Computed values

| crystal | symmetry | case | theory | remark | result |
|---|---|---|---|---|---|
| In2SbP | P3m1 | - | DFT-PBE | - | computed band gap 0.00 eV |
| chalcopyrite LiInS2 | I-42d | Sb-for-S substitution, 25% Sb | DFT-PBE | - | net spin moment of the cell 1 μB; largest spin moment on one atom 0.285 μB |
| Ta2AsP | Imm2 | neutral interstitial Li atom, 36-atom cell | DFT-PBE | - | largest shift of a host atom 0.160 Å |
| wurtzite MgS | P63mc | (10-10) surface, 3.5 Å film | WC | - | computed band gap 3.79 eV |
| chalcopyrite MgSnAs2 | I-42d | (110) surface, 10.8 Å film | DFT-PBEsol | - | electron affinity 4.44 eV |
| C15 TaV2 | - | neutral vanadium vacancy defect, 24-atom cell | DFT-PBEsol | - | density of states within about 0.4 eV of the Fermi level 1.149 states/eV per atom |
| Rb2Mg2Br3I3 | P-6m2 | - | DFT-PBEsol | - | density 3.908 g/cm³; mean distance to the nearest neighbour 2.981 Å; lattice constant a 7.842 Å; lattice constant c 6.701 Å; mean distance from Rb to its 12 nearest neighbours 3.998 Å |
| Ga3Al4PAs6 | Cm | - | HSE06@PBE | - | computed band gap 1.93 eV |
| (010) monoclinic KO3Cl surface | - | 11.2 Å film | HSE06@PBE | - | ionization energy 7.80 eV |
| Sn2PtSSe5 | Cm | sheet, 2 layers | DFT (r2SCAN) | doubtful | electron affinity 4.62 eV |
| theta-CuGa2 | - | Al-for-Ga substitution, 12.5% Al | DFT-PBEsol | - | lattice constant a 2.803 Å; lattice constant c 5.745 Å; mean distance from the doped site to its 9 nearest neighbours 2.658 Å; change in volume per atom -0.057 % |
| (110) TiHfCN surface | P4/mmm | 9.0 Å film | DFT-PBE | - | density of states within about 0.2 eV of the Fermi level 0.257 states/eV per atom |
| calcite-type AlBO3 | - | Zn-for-B substitution, 1 in 8 | DFT-PBEsol | - | substitution energy 6.31 eV |
| Sr2OS | R-3m | - | PET-MAD-S 1.6+D3(BJ) (machine-learned potential) | - | volume 21.6 Å³/atom |
| InSb3Se2STe3 | - | sheet | revPBE | - | computed band gap 0.66 eV |
| NbMnGe4 | - | (100) film, about 8 Å thick ({001} on the underlying tetragonal axes), with Sn for the outermost Ge | DFT (r2SCAN) | - | net magnetic moment 0.46 μB/atom |